Simulation summary

1. Si(001)-(2×1) surface terminated with hydrogen except at the reaction site, band of the umbrella of SiH3 bonded to Si (2 modes per cell) at the reacting site after the step Si2H6(g) → SiH3* + SiH3* (at the two atoms of one dimer (bare Si and bare Si)), 2.4 nm² cell: DFT (PBEsol) (remark: the product may have lower forms) ω_harm (intensity-weighted mean) 803 cm-1
2. hydroxylated monoclinic HfO2(001), with 7.6 bridging OH per nm², loss peak (mostly the O-H stretch of OH bonded to two Hf) in the infrared difference spectrum (after less before, reacting groups only, field normal to the surface, 20 cm-1 line width) of the step O-H* + SiMe3(NMe2) → O-SiMe3* + HNMe2, 1.1 nm² cell: r²SCAN+rVV10 (remark: such values missed their lab check in r2SCAN+rVV10; the product may have lower forms) harmonic vibrational frequency 3819 cm-1
3. (101)-oriented alpha-cristobalite SiO2 with 4.9 Q3 Si-OH surface sites per nm², band of the Hf-O stretch of OH bonded to Hf (mixed with the bend of OH bonded to Hf; the 2nd highest in wavenumber of 3 such; one mode per cell) at the reacting site before the step Hf-O-H* + ZrCl4 → Hf-O-ZrCl3* + HCl (earlier: HfCl4 binds at O-H and loses Cl as HCl, then H2O replaces the grafted group's Cl with OH, releasing HCl (three times)), 1.6 nm² cell: r²SCAN+rVV10 (remark: such values missed their lab check in r2SCAN+rVV10; less sure, as it couples to atoms that were held) harmonic vibrational frequency 617 cm-1
4. β-trisilicon tetranitride, C atom occupying a Si lattice site neighboring a Si vacancy (CSi–VSi), charge -4, C1 symmetry, local vibrational mode: the highest of 2 found about its light atoms, mainly a stretch of N-C: HSE06 at r²SCAN's lattice (remark: the structure may be metastable in r2SCAN; further local modes may be missing) harmonic frequency 1717 cm-1